UO2Cl2 in Pnma by r2SCAN+rVV10 => ρ 5.47 g cm⁻³, energy relative to competing phases -82 meV per atom, cohesive energy 5.51 eV atom⁻¹; vs experimental value: density 5.43 g/cm³
TlNi₁₇Nb₃Ta₂Sb₂ in P4/mmm, no. 123 by DFT (r2SCAN) => ρ 9.85 g cm⁻³, energy relative to competing phases 29 meV per atom, cohesive energy 5.12 eV atom⁻¹, DOS(EF) 0.39 per eV per atom
Zr₃In₂C₂ (zirconium indium carbide) in R3̄m, no. 166 by DFT (r2SCAN) => ρ 6.99 g cm⁻³, energy relative to competing phases 45 meV per atom, cohesive energy 6.04 eV atom⁻¹, DOS(EF) 0.55 per eV per atom
Cu₈ZnSi (copper zinc silicide) in I4/mmm, no. 139 by DFT (r2SCAN) => ρ 8.36 g cm⁻³, energy relative to competing phases 90 meV per atom, cohesive energy 3.71 eV atom⁻¹, DOS(EF) 0.27 per eV per atom
melilite-type ZnCa₂Ge₂O₇ by DFT (r2SCAN) => ρ 4.10 g cm⁻³, energy relative to competing phases 29 meV per atom, cohesive energy 5.13 eV atom⁻¹
Ag₃S (silver sulfide) in P3̄1m, no. 162 by r2SCAN+rVV10 => ρ 7.74 g cm⁻³, energy relative to competing phases 81 meV per atom, cohesive energy 3.15 eV atom⁻¹, DOS(EF) 0.05 per eV per atom
RhFe₂BO₆ in P2₁2₁2₁, no. 19 by r2SCAN+U => ρ 5.51 g cm⁻³
Cs₃VSe₄ (cesium vanadium selenide) in Pnma, no. 62 by r2SCAN+rVV10 => ρ 4.30 g cm⁻³, energy relative to competing phases -71 meV per atom, cohesive energy 3.59 eV atom⁻¹
Mn10RhPd33I2 in Amm2 by DFT (r2SCAN) => ρ 10.07 g cm⁻³, energy relative to competing phases 33 meV per atom, DOS(EF) 0.82 per eV per atom
Sc14Hf15N30 in P-3m1 by DFT (r2SCAN) => ρ 8.99 g cm⁻³, energy relative to competing phases 35 meV per atom, cohesive energy 7.07 eV atom⁻¹, DOS(EF) 0.19 per eV per atom
Mn3Ni2Si in Fd-3m by DFT (r2SCAN) => ρ 6.77 g cm⁻³, energy relative to competing phases -43 meV per atom, cohesive energy 4.35 eV atom⁻¹, DOS(EF) 0.53 per eV per atom
TiNbO₄ (titanium niobium oxide) in P2₁, no. 4 by DFT (r2SCAN) => ρ 5.50 g cm⁻³, energy relative to competing phases 30 meV per atom, cohesive energy 6.76 eV atom⁻¹, DOS(EF) 0.24 per eV per atom